Formula & Space group & System & Method & Remark & Result \\
\hline
(101) face of alpha-cristobalite SiO2 carrying 4.9 hydroxyls per square nanometre as single silanols & - & surface O atom (bonded to H, and to Ga of the adsorbate; accepting an H bond from O; 1.2 Å above the adsorbate-free surface's top heavy atom) beside reacted GaMe (split into GaHO (with OH from the slab, with no bond to the surface) and CH3 (on Si)), surface coverage 0.61 nm⁻² & r²SCAN on r²SCAN+rVV10 geometries & other products may be lower & Bader effective charge of oxygen in the ground state -1.29 e; O Bader charge (core-hole state, incl. hole charge) -0.80 e \\
sixth transition state in the aqueous cleavage of the Si-N bond of Si(NH2)2-NH in the ring Si(NH2)2NH(SiH2NH)2 (a cluster model of silicon nitride) by acid hydrolysis with H3O⁺ & - & 3 further explicit waters, etchant at 1 mol/L, associative path; at this point: Si-N breaks & B3LYP-D4/C-PCM & - & length of the Si–N bond to the leaving group 2.459 Å; absolute value of the imaginary frequency 151 1/cm \\
gaseous NbMe4⁻ & - & triplet, anion of: tetramethylniobium & ωB97X-D3(BJ) & - & niobium–carbon distance (centre to ligand) 2.237 Å; narrowest C–Nb–C angle 109 degrees; θ_max(C–Nb–C) 110 degrees \\
Si dangling bond back-bonded to three N atoms near the interface of Si3N4 on the polar faces of GaN & - & 1.0 Å into the amorphous Si3N4 from interface 2, the N face, (000-1), of GaN against Si3N4, total charge 0, reaction: Si-H + NH3 → Si-NH2 + H2 & RPBE & one path at one site in one model; not checked against measurements & initial state (IS) energy with the noninteracting neutral passivated defect and NH3 gas molecule as the reference 1.11 eV; relative energy of the transition structure (zero: neutral passivated defect alone + gaseous NH3) 2.97 eV; product-state energy referenced to the isolated neutral passivated defect and gaseous NH3 1.82 eV \\
the reaction Ti(N(CH3)2)2Cl2(g) + 3/2 Si2H6(g) → TiSi2(s) + 2 CH3NCH2(g) + SiCl2(g) + 11/2 H2(g) & - & - & rev-vdW-DF2 & this method missed its lab check, putting depositions too far uphill & reaction energy from total electronic energies 3.73 eV; free energy of reaction, ΔG_r, at 200 °C and a partial pressure of 1 bar for each gas -0.24 eV; free energy of reaction, ΔG_r, at 300 °C and a partial pressure of 1 bar for each gas -0.95 eV; free energy of reaction, ΔG_r, at 400 °C and a partial pressure of 1 bar for each gas -1.67 eV \\
H adatom on the Mo(110) surface with an initial H areal density of 10.7 nm⁻² & - & surface cell area 1.12 nm² & rev-vdW-DF2 & - & net Bader charge of the adsorbate -0.44 e; work function change upon adsorption, ΔΦ 0.00 eV; ω_max of the adsorbate (harmonic) 1257 1/cm \\
near-interface Ge2O≡Ge• center with added H in Al2O3/Ge(001) & - & interface 1 (Al2O3 on the upper Ge(001) face), 0.8 Å into the Ge & r2SCAN meta-GGA & one site in one model; a lower structure may be missing; not checked against measurements & H binding energy at fixed charge state q = 0 (free-atom reference, positive = bound) 3.12 eV; binding energy relative to an isolated H atom with the Fermi level at the Ge valence band maximum (positive = bound) 3.02 eV; binding energy relative to an isolated H atom with the Fermi level at Ge midgap (positive = bound) 2.89 eV; hydrogen binding energy referenced to the free atom for a Fermi level at the germanium conduction band edge (positive when bound) 2.76 eV \\
decomposition of adsorbed Al(iPr-amd)Cl2 to adsorbed AlCl2 and adsorbed N,N'-diisopropylacetamidinate on the CoAl(110) surface terminated by both aluminum and cobalt & - & iPr-amd: N,N'-diisopropylacetamidinate & rev-vdW-DF2 & this method missed its lab check & E_TS − E(gas-phase reactant) -1.52 eV \\
hafnium orthosilicate & I41/amd, tetragonal & silicon-site vacancy, spin magnetic moments of 1 and 0 μB in charge states -3 and -4, respectively, metastable in charge state -3 & DD-r²SCAN & one charge is never the lowest (negative U); an unsure charge correction & configuration coordinate displacement ΔQ for the -3/-4 transition 3.39 amu^½ Å; max. atomic displacement, -3/-4 0.18 Å \\
gas-phase reaction La(OEt)3 → La(OEt)2 + OEt & - & - & CCSD(T)//PBE0-D3(BJ) & not checked against measurements & ΔH_diss(298 K) of the bond 446.8 kJ/mol \\
gas-phase dissociative ionization e⁻ + In(EtCp)Me → InMe⁺ + EtCp + 2 e⁻ & - & - & PBE0-D3(BJ)//ωB97X-D3(BJ) & not checked against measurements & thermodynamic threshold energy at 0 K 8.43 eV \\
IrHCl → IrCl + H (gas phase) & - & - & CCSD(T)//ωB97X-D3(BJ) & not checked against measurements & bond cleavage energy at 0 K 2.93 eV \\
a-HfO2 with a surface OH coverage of 6.7 per nm² & - & reaction [C4H4N]* + Hf(NMe2)4 → NMe2* + [C4H4N]Hf(NMe2)3 (Hf(NMe2)4 = tetrakis(dimethylamido)hafnium) at a full inhibitor layer of pyrrole (bound by pyrrole + OH* → C4H4N* + H2O; 3.3 per nm²), 10 Pa gas pressure, 1.19 nm² cell & transition-state theory on ωB97M-V//r²SCAN+rVV10 & not checked against measurements; from a constrained structure, not a true saddle; in the adsorbed product the ligand only bridges to the surface; one patch of a glass that a learned potential made; other bonds change too; the constraint may raise the top; with estimated vibrations & log₁₀ of the net reaction rate per surface site (s⁻¹) at 150 °C, side reactions ignored -11.4; log₁₀ of the net reaction rate per surface site (s⁻¹) at 250 °C, side reactions ignored -10.6; log₁₀ of the net reaction rate per surface site (s⁻¹) at 350 °C, side reactions ignored -10.1 \\
a-Al2O3 with a surface OH coverage of 7.2 per nm² & - & tricarbonyl(trimethylenemethane)ruthenium adsorbed on a full inhibitor layer of acetic acid (bound by AcOH + OH* → C2H3O2* + H2O; 5.4 per nm²), less one molecule per cell,, 1.11 nm² supercell & rev-vdW-DF2//r²SCAN+rVV10 & not checked against measurements; one patch of a glass that a learned potential made; the reference layer relaxed to a lower form; the slab has a lower form & adsorption energy of the intact molecule, negative when bound -0.48 eV \\
amorphous InGaZnO4 of low density (5.53 g/cm³) & - & Zn atom (neighbours O at 1.89 and 1.98 Å; H at 1.69 and 1.73 Å; nearest metal Zn at 2.95 Å; 1.69 Å from the defect) at an O vacancy holding two H (charge 0; as two H on metals; the missing O was bonded to 1 Ga and 2 Zn; nearest metals Zn at 1.7 Å, Ga at 2.2 Å, Zn at 2.6 Å, Zn at 3.3 Å and Ga at 3.7 Å) & LAK on r²SCAN geometries & such values missed their lab check; a learned potential made the glass; includes a lasting rearrangement of the glass & electric quadrupole interaction constant C_Q(⁶⁷Zn) 16.6 MHz; asymmetry parameter η of the electric field gradient tensor 0.54 \\
fragmentation of an isolated SiF3(NH3) molecule into SiF3⁻ and NH3 upon electron attachment & - & - & B2GP-PLYP-D3(BJ)//ωB97X-D3(BJ) & not checked against measurements & thermodynamic threshold energy at 0 K -1.91 eV \\
substitutional N on the O site in amorphous In-Ga-O (In:Ga = 1:1) & - & at E_F = E_CBM, against ½N2 and ½O2 & HSE06 hybrid DFT & a learned potential made the glass; not checked against measurements, and a related check on crystals missed; a single hole may be bound too weakly & SD of E_form over sites (charge state 0) 0.17 eV \\
copper & Fm-3m, cubic & free-standing (110) nanofilm (thickness 2.28 nm), conduction along [001] at 300 K, 18 atomic planes thick & RPBE on rescaled r²SCAN geometries & not checked against measurements & ballistic electrical conductance per unit width with a rigid -0.2 eV shift of the Fermi level 27.4 G₀/nm; ballistic electrical conductance per unit width with a rigid -0.1 eV shift of the Fermi level 27.7 G₀/nm; ballistic electrical conductance per unit width with a rigid +0.1 eV shift of the Fermi level 27.6 G₀/nm; ballistic electrical conductance per unit width with a rigid +0.2 eV shift of the Fermi level 27.3 G₀/nm \\
the gas-phase dissociative ionization e⁻ + Ta(NtBu)(NMe2)2 → Ta(NMe2)2⁺ + NtBu + 2 e⁻ & - & - & ωB97M-V//ωB97X-D3(BJ) & not checked against measurements; a ground state's spin is unsure; spin-contaminated & thermodynamic threshold energy at 0 K 11.59 eV \\
amorphous indium gallium zinc oxide with an atomic ratio of In:Ga:Zn = 1:4:1 & - & Zn atom (neighbours O at 1.91, 1.99 and 2.03 Å; H at 1.72 Å; nearest metal Ga at 3.12 Å; 1.72 Å from the defect) at an O vacancy holding one H (charge +1; as H on metal; the missing O was bonded to 1 In and 2 Ga; nearest metals Zn at 2.0 Å, In at 2.3 Å, Ga at 2.7 Å, Ga at 3.1 Å and Ga at 3.4 Å) & LAK on r²SCAN geometries & such values missed their lab check; a learned potential made the glass; includes a lasting rearrangement of the glass; the sign means little, as η is near 1 & electric quadrupole interaction constant C_Q(⁶⁷Zn) -15.4 MHz; asymmetry parameter η of the electric field gradient tensor 0.94 \\
gas-phase dissociative electron attachment e⁻ + ZrCl3(SMe) → ZrCl2(SMe) + Cl⁻ & - & - & CCSD(T)//ωB97X-D3(BJ) & not checked against measurements & thermodynamic threshold energy at 0 K 1.47 eV \\
trigonal tellurium & P3121, trigonal & substitutional carbon dopant & HSE06 hybrid DFT & a further charge may be stable; this method missed its lab check & highest thermodynamically stable charge state 0.00 e; lowest stable charge state q -2 e \\
the gas-phase dissociative ionization e⁻ + TaOI2 → TaI2⁺ + O + 2 e⁻ & - & - & PBE0-D3(BJ)//ωB97X-D3(BJ) & not checked against measurements & thermodynamic threshold energy at 0 K 15.29 eV \\
gas-phase dissociative ionization e⁻ + MgEt(NH2) → MgEt + NH2⁺ + 2 e⁻ & - & - & PBE0-D3(BJ)//ωB97X-D3(BJ) & not checked against measurements & thermodynamic threshold energy at 0 K 14.44 eV \\
the aqueous cleavage of the Sn-O bond of Sn(OH)3-OSn(OH)3 (a cluster model of SnO2) by HO2⁻ (keeping its O-O bond) & - & 3 further explicit waters, etchant at 1 mol/L, a path on which the metal first binds the new group & ωB97M-V/SMD//B3LYP-D4 & this method missed its lab check; the metal has fewer neighbors than in many solids, so may react far more easily than its film; the metal may hold too few waters; ωB97M-V's barriers on metals are below measured ones; forms with a further bridge, which can be much lower, were left out & gas-phase electronic energy term in the Gibbs free energy barrier ΔG‡ at 25 °C 82.1 kJ/mol; contribution of implicit solvation to the free energy of activation at 25 °C -38.8 kJ/mol; zero-point vibrational energy (ZPVE) contribution to the Gibbs energy of activation at 25 °C -3.8 kJ/mol; thermal enthalpy contribution to ΔG‡ at 25 °C 0.4 kJ/mol; entropy term (-TΔS) of the free energy barrier at 25 °C -1.8 kJ/mol \\
3C-carborundum & - & selenium-on-carbon substitution, defect charge +1, spin moment 1 μ_B, 1×10²⁰ defects per cm³, phonon-electron scattering not included & HSE06 (partly with r²SCAN force constants) + T-matrix and Boltzmann transport & the same calculation in r2SCAN missed its lab check on dopants that give free carriers; leaves out scattering by the defect's spin or reorientation & mean inverse phonon lifetime at 2 THz from the defect mass difference alone 0.44 ns⁻¹; mean inverse phonon lifetime at 3 THz from the defect mass difference alone 3.0 ns⁻¹; mean inverse phonon lifetime at 4 THz from the defect mass difference alone 15 ns⁻¹; mean inverse phonon lifetime at 6 THz from the defect mass difference alone 240 ns⁻¹; mean inverse phonon lifetime at 8 THz from the defect mass difference alone 110 ns⁻¹; mean inverse phonon lifetime at 12 THz from the defect mass difference alone 60 ns⁻¹ \\
Cl_Ni at the Σ7 (321)[-111] STGB in CsCl-type NiAl & - & with 1.09 solute atoms per square nanometre & r2SCAN meta-GGA & - & smallest distance between an chlorine atom and any aluminum atom 2.26 Å; smallest distance between an chlorine atom and any nickel atom 2.32 Å; Bader-analysis charge state of the chlorine solute (negative = electrons gained) -1.06 e; expansion normal to the boundary relative to the clean boundary 0.19 Å \\
solid Ru(C5H4Me)(CO)2I & - & molecular solid crystallizing in P-1, primitive cell containing 2 formula units & r²SCAN+rVV10//rev-vdW-DF2 & the same calculation in rev-vdW-DF2 missed its lab check on differences between like compounds; melting and decomposition are ignored & base-10 logarithm of the vapor pressure in Pa at 25 °C -2.6; base-10 logarithm of the vapor pressure in Pa at 50 °C -1.2; base-10 logarithm of the vapor pressure in Pa at 100 °C 1.1; base-10 logarithm of the vapor pressure in Pa at 150 °C 2.8; T_subl at p_sat = 1 Torr 402 K \\
fcc Ir(111) surface covered by a thin Ru layer quenched from the melt & - & layer areal density 31 atoms/nm², average of 2 samples, 102 Å² in-plane cell & LAK + Boltzmann transport & the same calculation in r2SCAN missed its lab check; a learned potential made the layer; so thin a layer can crystallize, which makes the result depend on the cell & diffuse scattering fraction 1 - p (0 for specular scattering) 0.470; resistivity increase due to surface scattering times film thickness, per surface, for thick films 2.78 μΩ cm nm \\
zinc-blende Ge0.5Si0.5 & - & erbium-on-silicon substitution, ordered supercell, defect charge +1, Er displaced from the lattice site after relaxation, excluding scattering by free carriers & HSE06 (partly with r²SCAN force constants) + T-matrix and Boltzmann transport & the same calculation in r2SCAN missed its lab check on dopants that give free carriers; rough, as it's largely extrapolated to long waves; rough, as its electronic state depends on the k-points; the real, disordered material conducts heat much less well & phonon thermal conductivity at room temperature and a defect density of 1 × 10²¹ cm⁻³ 8.38 W/mK \\
bare Ru(0001) & - & tricarbonyl(2,3-dimethylbutadiene)ruthenium adsorbed on a full inhibitor layer of acetylacetone (enol) (bound by Hacac → C5H7O2* + ½ H2; 2.5 per nm²), 1.57 nm² cell, gas at 10 Pa & transition-state theory on rev-vdW-DF2//r²SCAN+rVV10 & not checked against measurements; it binds more strongly between the inhibitors; rates may be too high at low temperature; with estimated vibrations & base-10 logarithm of the equilibrium fractional coverage of the intact adsorbate at 250 °C, without reactions -9.0 \\
the reaction Ni(EtCp)2* → Ni(EtCp)* + (EtCp)* on Ni-terminated δ-Ni2Si(100) (axes b < a < c) & - & - & RPBE//rev-vdW-DF2 & the path may rise further; only an estimate, as no saddle converged & activation energy from the adsorbed reactant 1.31 eV; E_TS − E(gas-phase reactant) 0.97 eV \\